{"formula": "orthorhombic PdNiTl2Cs2Se4", "sg": "Pmm2", "xc": "PET-OMat-S (machine-learned potential)", "formation energy [eV per atom]": -0.59}
{"formula": "Cu3Au2AgPb2", "sg": "Amm2", "xc": "r2SCAN meta-GGA", "formation energy [eV per atom]": 0.10}
{"formula": "monoclinic Sn2WS4Se2", "sg": "C2/m", "xc": "vdW-DF3-opt2", "remark": "doubtful: it includes the strain energy of another functional's geometry", "formation energy [eV per atom]": -0.41}
{"formula": "rhombohedral Li3AsS3Te", "sg": "R3m", "xc": "MACE-MPA-0 (machine-learned potential)", "formation energy [eV per atom]": -0.72}
{"formula": "CsKCdPb", "sg": "Ama2", "xc": "DFT (PBEsol)", "formation energy [eV per atom]": -0.16}
{"formula": "orthorhombic Cr2MoC", "sg": "Cmcm", "xc": "r2SCAN meta-GGA", "formation energy [eV per atom]": 0.07}
{"formula": "monoclinic Cu3ZnMg2Sr2Si4", "sg": "Cm", "xc": "PBEsol+D3", "remark": "doubtful: it includes the strain energy of another functional's geometry", "formation energy [eV per atom]": -0.30}
{"formula": "monoclinic IrSnSr2O6", "sg": "C2/m", "xc": "BEEF-vdW", "remark": "doubtful: it includes the strain energy of another functional's geometry", "formation energy [eV per atom]": -1.91}
{"formula": "monoclinic Ag4SiCO6", "sg": "Pm", "xc": "OFR2", "remark": "doubtful: it includes the strain energy of another functional's geometry", "formation energy [eV per atom]": -1.04}
{"formula": "cubic AlIrZrMg", "sg": "F-43m", "xc": "DFT-LDA", "formation energy [eV per atom]": -0.68}
{"formula": "BaTiSe3", "sg": "P63/mmc", "xc": "r2SCAN meta-GGA", "formation energy [eV per atom]": -1.75}
{"formula": "monoclinic Sn3Hg3Se4Te2", "sg": "C2/m", "xc": "SevenNet-0 (machine-learned potential)", "formation energy [eV per atom]": -0.21}
{"formula": "Ca2MgSi2O7", "sg": "P-421m", "xc": "r2SCAN meta-GGA", "formation energy [eV per atom]": -3.26, "measured": "formation enthalpy = -3.3487 eV/atom (akermanite, 298 K)"}
{"formula": "tetragonal Al3AgNiCo", "sg": "I4/mmm", "case": "I4/mmm-ordered, unlike-pair fraction 100%", "xc": "SCAN", "remark": "doubtful: it includes the strain energy of another functional's geometry", "formation energy [eV per atom]": -0.50}
{"formula": "tetragonal PdMoTiZr", "sg": "P4mm", "xc": "DFT (PBEsol)", "formation energy [eV per atom]": -0.41}
{"formula": "tetragonal CrHf4N4", "sg": "I4/m", "xc": "BLYP", "remark": "doubtful: it includes the strain energy of another functional's geometry", "formation energy [eV per atom]": -1.46}
{"formula": "rhombohedral Al4Pd2Mn", "sg": "R-3m", "xc": "DFT (PBEsol)", "formation energy [eV per atom]": -0.60}
{"formula": "orthorhombic Al5Ru3Ti", "sg": "Imm2", "xc": "WC", "remark": "doubtful: it includes the strain energy of another functional's geometry", "formation energy [eV per atom]": -0.30}
{"formula": "trigonal BiTaSrO6", "sg": "P312", "xc": "MACE-MPA-0 (machine-learned potential)", "formation energy [eV per atom]": -2.32}
{"formula": "monoclinic In2Y4O", "sg": "P21/m", "xc": "r2SCAN meta-GGA", "formation energy [eV per atom]": -1.34}
{"formula": "orthorhombic Al2CoPd6", "sg": "Fmmm", "xc": "DFT-LDA", "remark": "doubtful: it includes the strain energy of another functional's geometry", "formation energy [eV per atom]": -0.49}
{"formula": "rhombohedral Cu4Ag2Ni", "sg": "R3m", "xc": "SevenNet-0 (machine-learned potential)", "formation energy [eV per atom]": 0.12}
{"formula": "orthorhombic PbCs2Si", "sg": "Cmcm", "xc": "HSE06 hybrid DFT", "remark": "doubtful: it includes the strain energy of another functional's geometry", "formation energy [eV per atom]": 0.19}
{"formula": "hexagonal TlLiO", "sg": "P63mc", "xc": "rVV10", "formation energy [eV per atom]": -1.22}